Formula; Space group; Functional; Remark; Top optical phonon [cm-1]
ZrMo2SnSe8; P2/m; GFN1-xTB (tight binding); "doubtful: it relaxed to a cell whose proportions differ from the given one's by over 8%; without LO-TO splitting"; 293
GaAl4P5; I-4m2, no. 119; MACE-MPA-0 (machine-learned potential); without LO-TO splitting; 456